Calculated properties

With DFT-HSE06, we obtain for the rutile SnO2 (111)[1-10] symmetric tilt grain boundary (remark: not checked against measurements) a work of separation of 2.87 J/m². Calculations on fcc Al Σ3 (331)/(5 5 11) [1-10] asymmetric tilt grain boundary with RPBE (remark: not checked against measurements) yield a work of separation of 1.58 J/m². With DFT-PBEsol, we obtain for the Σ13[001](320) symmetrical tilt grain boundary in body-centered cubic molybdenum (remark: not checked against measurements) a work of separation of 4.91 J/m². Calculations on a Σ59 (7-13) symmetric [11-2] tilt boundary in fcc copper with DFT-PBEsol (remark: not checked against measurements) yield a work of separation of 2.93 J/m². Calculations on the Σ83 (735)[11-2] symmetric tilt grain boundary in rock-salt TaC with RPBE (remark: not checked against measurements) yield a work of separation of 3.28 J/m². With DFT-HSE06, we obtain for the (311) twin domain boundary in β-Ga2O3 (remark: not checked against measurements; a lower structure may exist; the cut leaves faces that lie above the crystal's plain ones) a work of separation of 1.66 J/m². With DFT-PBEsol, we obtain for the Σ3 (110) twist grain boundary in bcc W (remark: not checked against measurements) a work of separation of 6.33 J/m². With RPBE, we obtain for the Σ9 (114)[1-10] symmetric tilt grain boundary in fcc Ir (remark: not checked against measurements; a lower structure may exist; the work of separation may be too high; may not be converged) a work of separation of 3.98 J/m². With RPBE, we obtain for fcc Rh Σ3 (771)/(113) [1-10] asymmetric tilt grain boundary (remark: not checked against measurements) a work of separation of 3.61 J/m². With DFT-PBEsol, we obtain for the Mo-terminated A15 Mo3Al(001) / 8.2 O atoms per nm² / AlMo2-terminated A15 Mo3Al(001) junction (bottom-to-top order, close-packed directions parallel) (remark: the same calculation in r2SCAN missed its lab check; an idealized interface; a lower structure may exist) a work of separation (at the weakest cut) of 2.92 J/m². With DFT-PBEsol, we obtain for the Σ3 (110)/(114)[1-10] asymmetric tilt grain boundary in L12 Al3Sc (remark: not checked against measurements; a lower structure may exist) a work of separation of 2.64 J/m². Calculations on the interface between two Si-terminated fluorite NiSi2(111) slabs with 8 interfacial O atoms per nm² (layers from bottom to top, close-packed rows in parallel, the two leads related by a twin) with DFT-PBEsol (remark: the same calculation in r2SCAN missed its lab check; an idealized interface; the parted faces rebuild) yield a work of separation (at the weakest cut) of 1.41 J/m². Calculations on the (334) symmetrical tilt grain boundary with a Σ17 misorientation about [1-10] in face-centred cubic silver with DFT-r2SCAN (remark: not checked against measurements; a lower structure may exist; the cut leaves faces that lie above the crystal's plain ones; may depend on the cell's size) yield a work of separation of 1.74 J/m². With DFT-PBEsol, we obtain for the Σ51 (551)[1-10] symmetric tilt grain boundary in CsCl-type RuAl (remark: not checked against measurements; the work of separation may be too high; may not be converged; may depend on the cell's size) a work of separation of 3.88 J/m². Calculations on the Σ35 (513)[11-2] symmetric tilt grain boundary in rock-salt ZrN with DFT-PBEsol (remark: not checked against measurements) yield a work of separation of 2.89 J/m². Calculations on the Σ9 (221)[1-10] symmetric tilt grain boundary in bcc Ta with RPBE (remark: not checked against measurements; the work of separation may be too high; may not be converged; may depend on the cell's size) yield a work of separation of 3.78 J/m². Calculations on the twin boundary on (120) in MnP-type NiSi with DFT-PBEsol (remark: not checked against measurements) yield a work of separation of 3.33 J/m². With DFT-r2SCAN, we obtain for the Σ31 (51-60)[0001] symmetric tilt grain boundary in hcp Ru (remark: not checked against measurements; a lower structure may exist) a work of separation of 4.77 J/m². With DFT-PBEsol, we obtain for the Σ3 (112)[1-10] symmetric tilt grain boundary in rock-salt TiN (remark: not checked against measurements) a work of separation of 3.48 J/m². Calculations on the (30-32) twin boundary in WC-type MoP with DFT-r2SCAN (remark: not checked against measurements) yield a work of separation of 2.74 J/m². Calculations on the (22-41) twin interface in WC with the WC-type structure with RPBE (remark: not checked against measurements) yield a work of separation of 3.73 J/m². Calculations on the Σ13 (510)[001] symmetric tilt grain boundary in fluorite CoSi2 with DFT-PBEsol (remark: not checked against measurements; may include another fault beside the boundary; a lower structure may exist; may depend on the cell's size) yield a work of separation of 3.74 J/m². With RPBE, we obtain for the Σ51 (117)[1-10] symmetric tilt grain boundary in CsCl-type IrAl (remark: not checked against measurements) a work of separation of 3.46 J/m². Calculations on the Al-terminated θ-CuAl2(110) / 8.2 Cl atoms per nm² / Al2-terminated θ-CuAl2(110) junction (listed from the bottom up, close-packed rows parallel) with RPBE (remark: the same calculation in r2SCAN missed its lab check; an idealized interface; a small or negative work is unsure) yield a work of separation (at the weakest cut) of -0.03 J/m².